| formula | symmetry | theory | volume [Å^3/atom] |
|---|---|---|---|
| BeCd$_3$SeTe$_3$ | R3m | PET-OMAD-S (machine-learned potential) | 30 |